DFT results

We ran ωB97M-V//ωB97X-D3(BJ) on gaseous CrOCl (name: chlorooxochromium) (remark: spin-contaminated) and found that its Cr(3d) character of the hole left by vertical ionisation is 41 %, its O(2p) character of the hole left by vertical ionisation is 28 %, its Cr(4s) character of the hole left by vertical ionisation is 22 %, its residual weight of the vertically ionized orbital after projecting out the occupied free-atom shells is 6 % and its rms radius of the orbital vacated by ionization without geometry relaxation is 1.4 Å.

We ran ωB97M-V//ωB97X-D3(BJ) on gaseous Cr(PF3)3 (name: tris(trifluorophosphine)chromium) (remark: a ground state's spin is unsure) and found that its Cr(3d) character of the hole left by vertical ionisation is 58 %, its P(3p) character of the hole left by vertical ionisation is 24 %, its F(2p) character of the hole left by vertical ionisation is 9 %, its residual weight of the vertically ionized orbital after projecting out the occupied free-atom shells is 7 % and its rms radius of the orbital vacated by ionization without geometry relaxation is 1.8 Å.